formula; space group; method; result
titanium platinum sulfide (TiPtS4); P-3m1, No. 164; r2SCAN+D3(BJ); "a-axis length 3.482 Å; cell length c 21.88 Å"
Zr4TiC4N; Imm2, No. 44; r²SCAN; "mass density 6.380 g/cc; mean nearest-neighbor separation 2.288 Å; a-axis length 3.273 Å; b-axis lattice constant 4.622 Å; cell length c 16.34 Å; mean Ti–neighbor distance (6 nearest neighbors) 2.284 Å"